[SevenNet-0 (machine-learned potential)] Zr4InB2S (P-6m2): C44 = 45.59 GPa, Poisson's ratio ν_H in the Hill approximation = 0.334, isotropic aggregate V_P = 5.316 km s⁻¹, polycrystalline transverse sound velocity = 2.656 km s⁻¹, elastic Debye temperature θ_D = 339.0 K